First-principles data

DFT (r2SCAN) run on TiN in Fm-3m, La migration by the vacancy mechanism, on Ti's site, paired with a vacancy of Ti finished: Bader charge of La in the lowest-energy configuration = 1.60 e, magnetic moment of the lanthanum atom in the minimum-energy configuration = 0 Bohr magnetons, ΔV_rel (ground state) = 14.2 Å^3, minimum La-N distance in the ground state = 2.27 Å